Computed values

[r²SCAN+rVV10] film of Cu(001) on B-type pentoxide-structured Nb2O5(110) (remark: this method failed a lab check: a work of adhesion's change between two substrates): work of separation = 1.09 J/m², work of adhesion (at most twice the metal's surface energy) = 1.09 J/m², contact angle = 118 degrees
[r²SCAN+rVV10] CeO2(110)/orthorhombic perovskite BaTiO3(010): work of separation = 1.36 J/m², shortest distance across = 2.26 Å, interface dipole = -0.66 eV
[r²SCAN+rVV10] V3S(110)/AgInS2(110) (remark: this method failed a lab check: work of separation): work of separation = 1.73 J/m²
[r²SCAN+rVV10] Rb2Se(110)/BaTe2(112): work of separation = 0.44 J/m², shortest distance across = 3.28 Å, interface dipole = -1.44 eV
[r²SCAN+rVV10] RuAl2(001)/SrMg2Sb2(0001): work of separation = 1.56 J/m², shortest distance across = 2.69 Å, interface dipole = 1.59 eV
[r²SCAN+rVV10] film of Co(0001) on GeO2(0001) (quartz type) (remark: this method failed a lab check: a work of adhesion's change between two substrates): work of separation = 0.40 J/m², work of adhesion (at most twice the metal's surface energy) = 0.40 J/m², contact angle = 147 degrees
[r²SCAN+rVV10] TiSi2(001) (Cmcm)/rhombohedral MoS2(0001) (remark: this method failed a lab check: work of separation): work of separation = 0.58 J/m²
[r²SCAN+rVV10] TiAl3(101)/Mo2C(101): work of separation = 4.48 J/m², shortest distance across = 2.12 Å, contact potential = 0.44 eV
[r²SCAN+rVV10] TaB2(0001)/Pd7Se4(110): work of separation = 3.88 J/m², shortest distance across = 2.52 Å, contact potential = -0.41 eV
[r²SCAN+rVV10] Sc5Ge3(0001)/GaAs(111)B (remark: this method failed a lab check: work of separation): work of separation = 2.31 J/m²
[r²SCAN+rVV10] film of Ag(111) on β-NaFeO2-structured MgSiN2(100) (remark: this method failed its lab check): work of separation = 1.32 J/m², work of adhesion (at most twice the metal's surface energy) = 1.32 J/m², contact angle = 86 degrees
[r²SCAN+rVV10] BaZnOS(001)/SrAgP(0001): work of separation = 0.66 J/m², shortest distance across = 2.36 Å, interface dipole = 0.78 eV
[r²SCAN+rVV10] ZrIr3(111)/WSe2(0001) (remark: this method failed a lab check: work of separation): work of separation = 1.55 J/m²
[r²SCAN+rVV10] Tm(0001)/CdTe(110) (remark: this method failed a lab check: work of separation): work of separation = 1.86 J/m²
[r²SCAN+rVV10] Ti5Si4(001)/AgSbF6(100) (remark: this method failed a lab check: work of separation): work of separation = 2.85 J/m²
[r²SCAN+rVV10] film of Au(001) on lithium niobate-structured LiNbO3(11−20) (remark: this method failed a lab check: a work of adhesion's change between two substrates): work of separation = 0.68 J/m², work of adhesion (at most twice the metal's surface energy) = 0.68 J/m², contact angle = 121 degrees
[r²SCAN+rVV10] Pd(111)/GaTe(20-1) (remark: this method failed a lab check: work of separation): work of separation = 1.21 J/m²
[r²SCAN+rVV10] MoSi2(001)/HfSe2(0001) (remark: this method failed a lab check: work of separation): work of separation = 0.61 J/m²
[r²SCAN+rVV10] AlAs(110)/Na3OCl(100): work of separation = 1.58 J/m², shortest distance across = 1.70 Å, interface dipole = 1.67 eV
[r²SCAN+rVV10] P-3m1 MgI2(0001) on I41/amd YVO4(100): work of separation = 0.24 J/m², shortest distance across = 3.28 Å, interface dipole = -0.06 eV
[r²SCAN+rVV10] ScSe(100)/Au(100): work of separation = 1.77 J/m², shortest distance across = 2.63 Å, contact potential = -2.14 eV
[r²SCAN+rVV10] PtGe2(010)/InGaZnO4(11-20) (remark: this method failed a lab check: work of separation): work of separation = 1.52 J/m²
[r²SCAN+rVV10] LaOF(001)/PtF4(100): work of separation = 1.52 J/m², shortest distance across = 1.97 Å, interface dipole = -3.91 eV
[r²SCAN+rVV10] Ag(111)/rhombohedral GeTe(11-20) (remark: this method failed a lab check: work of separation): work of separation = 1.09 J/m²